Formula  Symmetry  Functional  Density of states at the Fermi energy [per eV per atom]
LaNiPdGa  P-6m2  DFT-r2SCAN  0.60
Sc2V4Ge3C3  C2/c  DFT-r2SCAN  0.58
K3CuF7  P4/mbm  DFT-r2SCAN  0.61
BaAg2Au3  Cmcm  DFT-r2SCAN  0.34
Hf4ZrRu5  P4/mmm  DFT-r2SCAN  0.18
TiMnGa5  P4/mmm  DFT-r2SCAN  0.39
SrMgGa  C2/m  DFT-r2SCAN  0.58
antiperovskite Fe3PtN  -  DFT-r2SCAN  0.66
V2WCr  Immm  DFT-r2SCAN  0.97
Pd3Ga2  R-3m  DFT-r2SCAN  0.18
Bi2NiTeO8  Cmmm  r2SCAN+U  0.20
Ca2Ga  Pnma  DFT-r2SCAN  0.75